First-principles data

The (010) face of orthorhombic Zn$_{4}$CdS$_{3}$Te$_{2}$ (No. 44) (film thickness 6.1 Å) was studied in HSE06, where its calculated bandgap energy equals 1.7 eV.
Within HSE06, the (001) face of monoclinic Al$_{3}$Y$_{2}$Si$_{2}$ (No. 12) (film thickness 19.3 Å) is found to have a calculated bandgap energy of 0.0 eV.
Within r2SCAN, the (110) face of tetragonal GaNiV (No. 107) (film thickness 11.3 Å) is found to have a calculated bandgap energy of 0.0 eV.
Within HSE12+SOC, SbSeCl (R-3m) is found to have a calculated bandgap energy of 1.5 eV.